{"formula": "Mg2CdZn4O7", "sg": "No. 160", "case": "uniaxial strain ∥ [0001]: -1.5%", "xc": "DFT-PBEsol", "calculated Eg (direct) [eV]": 0.514}
{"formula": "C2H6Br5SeTa", "sg": "No. 36", "xc": "DFT (LDA)", "calculated Eg (direct) [eV]": 1.870}
{"formula": "Sr9Te2SeC9", "sg": "P-62m", "case": "on the lattice of Ca9Te2SeC9", "xc": "DFT-HSE06", "calculated Eg (direct) [eV]": 2.091}
{"formula": "BaMgAg2V2O8", "sg": "No. 147", "case": "uniaxial strain ∥ [0001]: -0.8%", "xc": "DFT-r2SCAN", "calculated Eg (direct) [eV]": 3.207}